{"formula": "bare W(100) slab", "case": "one impact of a neutral 8 eV He atom, incident along the normal, on a line that passes 1.16 Å from W at the top and 1.63 Å from W at the top, slab at 0 K", "xc": "r2SCAN molecular dynamics", "remark": "one trajectory, not a mean", "maximum depth d_max of He below the topmost host atom (negative above it) [Å]": -0.50, "distance of closest approach between the projectile and any W atom [Å]": 1.35, "highest recoil energy among the slab's tungsten atoms [eV]": 0.47}